AM05 predicts that BiBa₄Sb (I4mm) (-3% (001) biaxial strain) (remark: doubtful) has a N(E) within ~0.2 eV of EF of 0.603 states/eV per atom. r²SCAN predicts that HfSn3O8 (Cmmm) has a mh* (harmonic average over directions) of 0.989 m₀. PBEsol gives CuPt-ordered In₀.₅Ga₀.₅As (+3.6% (0001) biaxial strain) a lattice strain perpendicular to the (0001) planes of -1.958 %. PBEsol gives CrWO₆ (P42₁2) a density of 5.242 g cm⁻³, a nearest-neighbor distance averaged over all atoms of 1.749 Å, a lattice parameter a of 5.006 Å, a lattice constant c of 8.388 Å and an average Cr-site bond length (5 nearest neighbors) of 1.760 Å.